Computed values

Task: estimate the DFT-PBEsol result for Si substituting for Al (site 1 of 4) in Ag5Cu2Al7 (P-6m2) (3.57% Si).
Answer: near-Fermi-level density of states (DOS, window half-width ≈ 0.4 eV) 0.269 states/eV per atom

Q: What does r²SCAN+SOC give for the Nb₄W₅Mo(110) surface (P4/mmm) (9.0 Å film) (remark: doubtful)?
A: The near-Fermi-level density of states (DOS, window half-width ≈ 0.2 eV) is 0.713 states/eV per atom.

Task: estimate the DFT-r2SCAN result for AuBe5-type GdCu₅.
Answer: near-Fermi-level density of states (DOS, window half-width ≈ 0.4 eV) 0.453 states/eV per atom, spin polarisation in the vicinity of the Fermi level -7.48 % and largest atomic spin magnetic moment 6.851 Bohr magnetons

Task: estimate the DFT-HSE06 result for the MgZn₂P₂(112̄0) surface (P3̄m1) (5.9 Å film).
Answer: E_surf 0.88 J/m2

Q: What does DFT-PBEsol give for a 2D sheet of Sc₂SbAsSTe₅ (remark: doubtful)?
A: The EA is 4.55 eV.

Task: estimate the HSE12s result for the PdAu₂Sn₄(010) surface (C2/m) (6.3 Å film).
Answer: near-Fermi-level density of states (DOS, window half-width ≈ 0.2 eV) 0.346 states/eV per atom

Task: estimate the DFT-r2SCAN result for a neutral Sb monovacancy (VSb) in Nb₅Ga₂Sb (I4/mcm) (32-atom cell).
Answer: average outward relaxation of the first-neighbor shell around the defect -0.110 Å and displacement d_max of the most displaced host atom 0.167 Å

Q: What does MACE-MPA-0 (machine-learned potential) give for the Sr₂FeTaO₆(010) surface (P2₁/c) (5.6 Å film) (remark: not the ground state)?
A: The E_surf is 0.91 J/m2.

Q: What does r²SCANh give for SnGe₁₁Si₂ (Cm)?
A: The calculated max. energy gap near E_F is 0.441 eV and the calculated E_gap (HOMO-LUMO) is 0.441 eV.

Task: estimate the DFT-r2SCAN result for Ti₂WCo (Cmmm).
Answer: polycrystalline longitudinal sound velocity 5.321 km s⁻¹, isotropic aggregate V_S 2.725 km s⁻¹ and Debye temperature derived from elastic moduli 371.6 K

Q: What does DFT-r2SCAN give for CoAg (P3̄m1)?
A: The near-Fermi-level density of states (DOS, window half-width ≈ 0.4 eV) is 0.605 states/eV per atom, the spin polarisation in the vicinity of the Fermi level is -56.77 % and the largest atomic spin magnetic moment is 2.069 Bohr magnetons.

Q: What does r²SCAN+rVV10 give for a neutral Ti monovacancy (VTi) in full-Heusler TiMn₂Al (32-atom cell) (remark: doubtful)?
A: The near-Fermi-level density of states (DOS, window half-width ≈ 0.4 eV) is 0.638 states/eV per atom, the spin polarisation in the vicinity of the Fermi level is -17.14 %, the total magnetic moment per cell is 30.09 Bohr magnetons and the largest atomic spin magnetic moment is 2.822 Bohr magnetons.